| Compound | Symmetry | Theory | Remark | Result |
|---|---|---|---|---|
| Ca2 Ga1 Ge1 N1 | #11 | HSE06 + SOC | - | ratio of electrical conductivity to relaxation time along the highest-conductivity axis at room temperature without doping 0.0027 ×10¹⁸ per Ω m s; ratio of electrical conductivity to relaxation time along the highest-conductivity axis at 600 K without doping 0.42 ×10¹⁸ per Ω m s; ratio of electrical conductivity to relaxation time along the highest-conductivity axis at 900 K without doping 2.9 ×10¹⁸ per Ω m s; second-largest eigenvalue of the σ/τ tensor at zero doping and 300 K 0.00050 ×10¹⁸ per Ω m s; second-largest eigenvalue of the σ/τ tensor at zero doping and 600 K 0.072 ×10¹⁸ per Ω m s; second-largest eigenvalue of the σ/τ tensor at zero doping and 900 K 0.45 ×10¹⁸ per Ω m s |
| Cu2 Ga1 In1 Se2 Te2 | #5 | r2SCAN + SOC | The undoped crystal's own electrons and holes change the coefficient by 10 μV/K or more up to 10¹⁹ per cm³ at 600 K and up to 10¹⁹ at 900 K, and the second set's often at heavier doping and lower temperature too. Those values, of which some even have their sign reversed, hang on the gap, and on giving electrons and holes the same relaxation time. r2SCAN usually makes a gap too narrow. HSE06 gives these bands a gap of 0.84 eV | relaxation-time-normalized electrical conductivity of the undoped crystal at room temperature 0.0052 ×10¹⁸ per Ω m s; relaxation-time-normalized electrical conductivity of the undoped crystal at 600 K 0.19 ×10¹⁸ per Ω m s; relaxation-time-normalized electrical conductivity of the undoped crystal at 900 K 0.78 ×10¹⁸ per Ω m s |